r²SCAN gives a Ga atom (bonded to 4 O; 2.64 Å from the defect) at an O vacancy (charge +2; the missing O was bonded to 2 In and 1 Ga; nearest metals In at 2.4 Å, Ga at 2.6 Å, Ga at 2.8 Å, In at 3.0 Å and Ga at 3.2 Å) in amorphous In-Ga-Zn oxide (In:Ga:Zn = 1:2:1) (remark: such values missed their lab check; a learned potential made the glass) a ⁷¹Ga C_Q of 20.4 MHz and an asymmetry parameter of the nuclear quadrupole interaction of 0.40.